gas-phase reaction Ru(chd)(CO)2 + Si(OH)(CH3)(OSiH3)2 → RuH(OSi(CH3)(OSiH3)2)(chd)(CO)2, second reactant: a molecular model of a silanol beside a methyl; surface modeled: a low-k organosilicate; chd: 1,3-cyclohexadiene by transition-state theory with Eckart tunneling on PBE0-D3(BJ)//ωB97X-D3(BJ) (remark: not checked against measurements; part of the path wasn't followed, so the barrier may be higher) => log₁₀[k_∞(100 °C)/(cm³ molec⁻¹ s⁻¹)] -26.9, log₁₀[k_∞(200 °C)/(cm³ molec⁻¹ s⁻¹)] -25.0, log₁₀[k_∞(300 °C)/(cm³ molec⁻¹ s⁻¹)] -23.7, log₁₀[k_∞(400 °C)/(cm³ molec⁻¹ s⁻¹)] -22.7
gas-phase abstraction Ir(MeCp)(chd) + H → Ir(cyclo[CH2CHCHCHCHCH])(MeCp) + H2, chd: 1,3-cyclohexadiene by transition-state theory with Eckart tunneling on ωB97M-V//ωB97X-D3(BJ) (remark: not checked against measurements) => log₁₀[k_∞(100 °C)/(cm³ molec⁻¹ s⁻¹)] -13.4, log₁₀[k_∞(200 °C)/(cm³ molec⁻¹ s⁻¹)] -12.9, log₁₀[k_∞(300 °C)/(cm³ molec⁻¹ s⁻¹)] -12.5, log₁₀[k_∞(400 °C)/(cm³ molec⁻¹ s⁻¹)] -12.2
reaction CuI(g) + SiH4(g) → Cu(SiH3)(g) + HI(g) by transition-state theory with Eckart tunneling on PBE0-D3(BJ)//ωB97X-D3(BJ) (remark: not checked against measurements) => log₁₀[k_∞(100 °C)/(cm³ molec⁻¹ s⁻¹)] -22.8, log₁₀[k_∞(200 °C)/(cm³ molec⁻¹ s⁻¹)] -19.8, log₁₀[k_∞(300 °C)/(cm³ molec⁻¹ s⁻¹)] -18.0, log₁₀[k_∞(400 °C)/(cm³ molec⁻¹ s⁻¹)] -16.8
reaction AlCl3(g) + SiHCl3(g) → Al(SiCl3)Cl2(g) + HCl(g) by transition-state theory with Eckart tunneling on r2SCAN-D4//ωB97X-D3(BJ) (remark: not checked against measurements) => log₁₀[k_∞(100 °C)/(cm³ molec⁻¹ s⁻¹)] -34.3, log₁₀[k_∞(200 °C)/(cm³ molec⁻¹ s⁻¹)] -30.1, log₁₀[k_∞(300 °C)/(cm³ molec⁻¹ s⁻¹)] -27.4, log₁₀[k_∞(400 °C)/(cm³ molec⁻¹ s⁻¹)] -25.4
gas-phase abstraction reaction of WBr5 with CH3 to give WBr4 and CH3Br by transition-state theory with Eckart tunneling on r2SCAN-D4//ωB97X-D3(BJ) (remark: not checked against measurements; overstated, as the saddle lies below the reactants; strong spin-orbit coupling is left out) => log₁₀[k_∞(100 °C)/(cm³ molec⁻¹ s⁻¹)] -11.0, log₁₀[k_∞(200 °C)/(cm³ molec⁻¹ s⁻¹)] -11.3, log₁₀[k_∞(300 °C)/(cm³ molec⁻¹ s⁻¹)] -11.5, log₁₀[k_∞(400 °C)/(cm³ molec⁻¹ s⁻¹)] -11.6
gas-phase ligand exchange between MoCl5 and Si2H6 to form MoHCl4 and SiH3SiH2Cl by transition-state theory with Eckart tunneling on r2SCAN-D4//ωB97X-D3(BJ) (remark: not checked against measurements) => log₁₀[k_∞(100 °C)/(cm³ molec⁻¹ s⁻¹)] -22.7, log₁₀[k_∞(200 °C)/(cm³ molec⁻¹ s⁻¹)] -21.0, log₁₀[k_∞(300 °C)/(cm³ molec⁻¹ s⁻¹)] -19.9, log₁₀[k_∞(400 °C)/(cm³ molec⁻¹ s⁻¹)] -19.1
gas-phase addition reaction of MoO2F2 with BCl3 giving MoO(BCl2O)ClF2 by transition-state theory with Eckart tunneling on ωB97M-V//ωB97X-D3(BJ) (remark: not checked against measurements; a lower saddle may exist; may be far slower at low pressure) => log₁₀[k_∞(100 °C)/(cm³ molec⁻¹ s⁻¹)] -16.7, log₁₀[k_∞(200 °C)/(cm³ molec⁻¹ s⁻¹)] -16.2, log₁₀[k_∞(300 °C)/(cm³ molec⁻¹ s⁻¹)] -15.9, log₁₀[k_∞(400 °C)/(cm³ molec⁻¹ s⁻¹)] -15.6
gas-phase reaction Si(CH3)3(NHSi(CH3)3) + SiH3OH → Si(CH3)3(OSiH3) + Si(CH3)3(NH2), second reactant: a molecular model of a lone silanol, in its smallest model; surface modeled: silica by transition-state theory with Eckart tunneling on r2SCAN-D4//ωB97X-D3(BJ) (remark: not checked against measurements) => log₁₀[k_∞(100 °C)/(cm³ molec⁻¹ s⁻¹)] -25.8, log₁₀[k_∞(200 °C)/(cm³ molec⁻¹ s⁻¹)] -23.6, log₁₀[k_∞(300 °C)/(cm³ molec⁻¹ s⁻¹)] -22.2, log₁₀[k_∞(400 °C)/(cm³ molec⁻¹ s⁻¹)] -21.3
gas-phase reaction Ru(chd)(CO)2 + Si(OH)2(OSiH3)2 → RuH(OSi(OH)(OSiH3)2)(chd)(CO)2, second reactant: a molecular model of a geminal silanol; surface modeled: silica; chd: 1,3-cyclohexadiene by transition-state theory with Eckart tunneling on r2SCAN-D4//ωB97X-D3(BJ) (remark: not checked against measurements) => log₁₀[k_∞(100 °C)/(cm³ molec⁻¹ s⁻¹)] -25.2, log₁₀[k_∞(200 °C)/(cm³ molec⁻¹ s⁻¹)] -23.6, log₁₀[k_∞(300 °C)/(cm³ molec⁻¹ s⁻¹)] -22.5, log₁₀[k_∞(400 °C)/(cm³ molec⁻¹ s⁻¹)] -21.7
the gas-phase protolysis Ga(C2H5)3 + HCOOH → Ga(C2H5)2(HCOO) + C2H6 by transition-state theory with Eckart tunneling on PBE0-D3(BJ)//ωB97X-D3(BJ) (remark: the same calculation in ωB97M-V missed its lab check on rates; overstated, as the saddle lies below the reactants) => log₁₀[k_∞(100 °C)/(cm³ molec⁻¹ s⁻¹)] -10.4, log₁₀[k_∞(200 °C)/(cm³ molec⁻¹ s⁻¹)] -11.4, log₁₀[k_∞(300 °C)/(cm³ molec⁻¹ s⁻¹)] -12.0, log₁₀[k_∞(400 °C)/(cm³ molec⁻¹ s⁻¹)] -12.4
gas-phase ligand exchange between GeCl4 and Al(CH3)3 to form GeCl3CH3 and Al(CH3)2Cl by transition-state theory with Eckart tunneling on r2SCAN-D4//ωB97X-D3(BJ) (remark: not checked against measurements) => log₁₀[k_∞(100 °C)/(cm³ molec⁻¹ s⁻¹)] -21.3, log₁₀[k_∞(200 °C)/(cm³ molec⁻¹ s⁻¹)] -19.9, log₁₀[k_∞(300 °C)/(cm³ molec⁻¹ s⁻¹)] -19.0, log₁₀[k_∞(400 °C)/(cm³ molec⁻¹ s⁻¹)] -18.4
gas-phase ligand exchange between SiCl4 and SiH2I2 to form SiCl3I and SiH2ClI by transition-state theory with Eckart tunneling on ωB97M-V//ωB97X-D3(BJ) (remark: not checked against measurements) => log₁₀[k_∞(100 °C)/(cm³ molec⁻¹ s⁻¹)] -40.9, log₁₀[k_∞(200 °C)/(cm³ molec⁻¹ s⁻¹)] -35.4, log₁₀[k_∞(300 °C)/(cm³ molec⁻¹ s⁻¹)] -31.8, log₁₀[k_∞(400 °C)/(cm³ molec⁻¹ s⁻¹)] -29.2
gas-phase reaction CoCp(CO) + Si(NH2)(OSiH3)3 → CoH(NHSi(OSiH3)3)Cp(CO), second reactant: a molecular model of an amino group on oxide; surface modeled: silicon oxynitride by transition-state theory with Eckart tunneling on PW6B95-D3(BJ)//ωB97X-D3(BJ) (remark: not checked against measurements; needs a change of spin, so may be far slower) => log10 of the high-pressure-limit rate constant (cm³ molecule⁻¹ s⁻¹) for the singlet pathway at 100 °C -29.3, log10 of the high-pressure-limit rate constant (cm³ molecule⁻¹ s⁻¹) for the singlet pathway at 200 °C -27.0, log10 of the high-pressure-limit rate constant (cm³ molecule⁻¹ s⁻¹) for the singlet pathway at 300 °C -25.4, log10 of the high-pressure-limit rate constant (cm³ molecule⁻¹ s⁻¹) for the singlet pathway at 400 °C -24.3
gas-phase oxidative-addition reaction [Rh(acac)(CO)] + H2O → [RhH(acac)(OH)(CO)], acac: acetylacetonate by transition-state theory with Eckart tunneling on r2SCAN-D4//ωB97X-D3(BJ) (remark: the same calculation in ωB97M-V missed its lab check on rates; may be far slower at low pressure) => log₁₀[k_∞(100 °C)/(cm³ molec⁻¹ s⁻¹)] -11.4, log₁₀[k_∞(200 °C)/(cm³ molec⁻¹ s⁻¹)] -11.9, log₁₀[k_∞(300 °C)/(cm³ molec⁻¹ s⁻¹)] -12.2, log₁₀[k_∞(400 °C)/(cm³ molec⁻¹ s⁻¹)] -12.3
gas-phase ligand exchange via proton transfer NbF5 + HN(CH3)2 → Nb(N(CH3)2)F4 + HF by transition-state theory with Eckart tunneling on PBE0-D3(BJ)//ωB97X-D3(BJ) (remark: the same calculation in ωB97M-V missed its lab check on rates; the pair may be trapped as a complex) => log₁₀[k_∞(100 °C)/(cm³ molec⁻¹ s⁻¹)] -19.6, log₁₀[k_∞(200 °C)/(cm³ molec⁻¹ s⁻¹)] -18.3, log₁₀[k_∞(300 °C)/(cm³ molec⁻¹ s⁻¹)] -17.4, log₁₀[k_∞(400 °C)/(cm³ molec⁻¹ s⁻¹)] -16.7
gas-phase ligand exchange between WCl6 and Al(C2H5)3 to form W(C2H5)Cl5 and Al(C2H5)2Cl by transition-state theory with Eckart tunneling on PBE0-D3(BJ)//ωB97X-D3(BJ) (remark: not checked against measurements) => log₁₀[k_∞(100 °C)/(cm³ molec⁻¹ s⁻¹)] -24.0, log₁₀[k_∞(200 °C)/(cm³ molec⁻¹ s⁻¹)] -22.3, log₁₀[k_∞(300 °C)/(cm³ molec⁻¹ s⁻¹)] -21.1, log₁₀[k_∞(400 °C)/(cm³ molec⁻¹ s⁻¹)] -20.2
gas-phase ligand exchange between CuCl and SiH2Cl2 to form CuH and SiHCl3 by transition-state theory with Eckart tunneling on r2SCAN-D4//ωB97X-D3(BJ) (remark: not checked against measurements) => log₁₀[k_∞(100 °C)/(cm³ molec⁻¹ s⁻¹)] -12.3, log₁₀[k_∞(200 °C)/(cm³ molec⁻¹ s⁻¹)] -11.8, log₁₀[k_∞(300 °C)/(cm³ molec⁻¹ s⁻¹)] -11.5, log₁₀[k_∞(400 °C)/(cm³ molec⁻¹ s⁻¹)] -11.5
gas-phase reaction Si(CH3)3(NHSi(CH3)3) + cyclo[NHSiH2NHSiH2] → Si(CH3)3(NHSiH2NHSiH2NHSi(CH3)3), second reactant: a molecular model of a silazane ring of two Si; surface modeled: silicon nitride by transition-state theory with Eckart tunneling on r2SCAN-D4//ωB97X-D3(BJ) (remark: not checked against measurements; a structure keeps a stray imaginary mode) => log₁₀[k_∞(100 °C)/(cm³ molec⁻¹ s⁻¹)] -28.8, log₁₀[k_∞(200 °C)/(cm³ molec⁻¹ s⁻¹)] -26.5, log₁₀[k_∞(300 °C)/(cm³ molec⁻¹ s⁻¹)] -24.9, log₁₀[k_∞(400 °C)/(cm³ molec⁻¹ s⁻¹)] -23.7
gas-phase reaction HfCpCl3 + SiH3NHSiH3 → Hf(N(SiH3)2)CpCl2 + HCl, second reactant: a molecular model of an imide bridge; surface modeled: silicon nitride by transition-state theory with Eckart tunneling on PBE0-D3(BJ)//ωB97X-D3(BJ) (remark: not checked against measurements) => log₁₀[k_∞(100 °C)/(cm³ molec⁻¹ s⁻¹)] -26.1, log₁₀[k_∞(200 °C)/(cm³ molec⁻¹ s⁻¹)] -24.1, log₁₀[k_∞(300 °C)/(cm³ molec⁻¹ s⁻¹)] -22.8, log₁₀[k_∞(400 °C)/(cm³ molec⁻¹ s⁻¹)] -21.8
gas-phase reaction Al(CH3CH(CH3)O)(CH3)2 + cyclo[NHSiH2NHSiH2] → Al(NHSiH2NHSiH2CH3)(CH3CH(CH3)O)(CH3), second reactant: a molecular model of a silazane ring of two Si; surface modeled: silicon nitride by transition-state theory with Eckart tunneling on ωB97M-V//ωB97X-D3(BJ) (remark: not checked against measurements; a structure keeps a stray imaginary mode; overstated, as the saddle lies below the reactants) => log₁₀[k_∞(100 °C)/(cm³ molec⁻¹ s⁻¹)] -14.0, log₁₀[k_∞(200 °C)/(cm³ molec⁻¹ s⁻¹)] -14.6, log₁₀[k_∞(300 °C)/(cm³ molec⁻¹ s⁻¹)] -14.9, log₁₀[k_∞(400 °C)/(cm³ molec⁻¹ s⁻¹)] -15.1
gas-phase reaction Si(CH3)3(NHSi(CH3)3) + Si(OH)(OSiH3)3 → Si(CH3)3(OSi(OSiH3)3) + Si(CH3)3(NH2), second reactant: a molecular model of a lone silanol; surface modeled: silica by transition-state theory with Eckart tunneling on PW6B95-D3(BJ)//ωB97X-D3(BJ) (remark: not checked against measurements) => log₁₀[k_∞(100 °C)/(cm³ molec⁻¹ s⁻¹)] -25.9, log₁₀[k_∞(200 °C)/(cm³ molec⁻¹ s⁻¹)] -24.4, log₁₀[k_∞(300 °C)/(cm³ molec⁻¹ s⁻¹)] -23.4, log₁₀[k_∞(400 °C)/(cm³ molec⁻¹ s⁻¹)] -22.7
the gas-phase ligand exchange MoH2Cp2 + AlH3 → MoH3Cp + AlH2Cp by transition-state theory with Eckart tunneling on PW6B95-D3(BJ)//ωB97X-D3(BJ) (remark: not checked against measurements; in ωB97M-V at 300 °C it's limited by the products' separation, so only an upper bound; needs a change of spin, so may be far slower) => log10 of the high-pressure-limit rate constant (cm³ molecule⁻¹ s⁻¹) for the triplet pathway at 100 °C -39.3, log10 of the high-pressure-limit rate constant (cm³ molecule⁻¹ s⁻¹) for the triplet pathway at 200 °C -31.9, log10 of the high-pressure-limit rate constant (cm³ molecule⁻¹ s⁻¹) for the triplet pathway at 300 °C -27.2, log10 of the high-pressure-limit rate constant (cm³ molecule⁻¹ s⁻¹) for the triplet pathway at 400 °C -23.8
gas-phase silylation Al(CH3CH(CH3)O)(CH3)2 + SiH4 → Al(SiH3)(CH3)2 + CH3CH(CH3)OH by transition-state theory with Eckart tunneling on PW6B95-D3(BJ)//ωB97X-D3(BJ) (remark: not checked against measurements) => log₁₀[k_∞(100 °C)/(cm³ molec⁻¹ s⁻¹)] -30.6, log₁₀[k_∞(200 °C)/(cm³ molec⁻¹ s⁻¹)] -27.0, log₁₀[k_∞(300 °C)/(cm³ molec⁻¹ s⁻¹)] -24.5, log₁₀[k_∞(400 °C)/(cm³ molec⁻¹ s⁻¹)] -22.8
gas-phase ligand exchange between MoO2F2 and AlH(CH3)2 to form MoH(O)2F and Al(CH3)2F by transition-state theory with Eckart tunneling on CCSD(T)//ωB97X-D3(BJ) (remark: not checked against measurements; in ωB97M-V at 300 °C it's limited by collisions, so only an upper bound; overstated, as the saddle lies below the reactants; its basis overbinds saddles with such heavy atoms, so the barrier is probably too low) => log₁₀[k_∞(100 °C)/(cm³ molec⁻¹ s⁻¹)] -9.5, log₁₀[k_∞(200 °C)/(cm³ molec⁻¹ s⁻¹)] -9.4, log₁₀[k_∞(300 °C)/(cm³ molec⁻¹ s⁻¹)] -9.4, log₁₀[k_∞(400 °C)/(cm³ molec⁻¹ s⁻¹)] -9.3